HSE06 hybrid DFT gives tetragonal barium sulfide Ba2S3 (space group No. 109) a calculated bandgap energy of 2.63 eV. HSE06 hybrid DFT predicts that monoclinic Ge2N4Sn (space group No. 6) has a calculated bandgap energy of 2.49 eV. HSE06 hybrid DFT predicts that rhombohedral indium gallium aluminum arsenide InGaAl3As5 (space group No. 160) has a calculated bandgap energy of 1.13 eV. DFT-LDA gives a 2D form of rhombohedral BiSbSe3 (space group No. 160) (thickness of 2 layers) a calculated bandgap energy of 0.26 eV.